Computed values

HSE06 (relaxed in HSE06) run on interstitial H in amorphous In-Ga oxide (In:Ga = 3:1), 180-atom sample no. 6, Fermi level at the conduction band minimum, against ½H2 (remark: a learned potential made the glass; the activation energy is too high, to judge by measurements) finished: lowest formation energy plus long-range migration barrier (charge +1) = 0.04 eV
hybrid DFT (HSE06) run on H_i defect in amorphous In-Sn-Zn oxide, cation ratio In:Sn:Zn = 4:1:1, realization no. 2 of the 150-atom cell, electron chemical potential at the CBM, atomic reference ½H2 (remark: a learned potential made the glass; the activation energy is too high, to judge by measurements on In-Ga-Zn oxides) finished: lowest formation energy plus long-range migration barrier (charge +1) = -0.41 eV
DD-PBE0 run on interstitial H in amorphous Ga-Zn oxide (Ga:Zn = 2:1), 168-atom sample no. 7, Fermi level at the conduction band minimum, against ½H2 (remark: a learned potential made the glass; the activation energy is too high, to judge by measurements) finished: lowest formation energy plus long-range migration barrier (charge +1) = 1.27 eV
HSE06 (relaxed in HSE06) run on H at an interstitial site in amorphous In-Zn oxide (In:Zn = 5:1 at. ratio), realization no. 3 of the 174-atom cell, electron chemical potential at the CBM, atomic reference ½H2 (remark: a learned potential made the glass; the activation energy is too high, to judge by measurements; corrected for the glass's own relaxation) finished: lowest formation energy plus long-range migration barrier (charge +1) = -0.55 eV